{"formula": "clean Ru(0001)", "case": "reaction [C4H9S]* + TiCl4 → Cl* + [C4H9S]TiCl3 at a full inhibitor layer of butanethiol (bound by BuSH → C4H9S* + ½ H2; 5.7 per nm²), less one molecule per cell,, lateral cell area: 1.57 nm²", "xc": "r²SCAN+rVV10", "remark": "not checked against measurements; the separated products may be too high", "reaction energy (from the separated reactants to the separated products) [eV]": 1.27}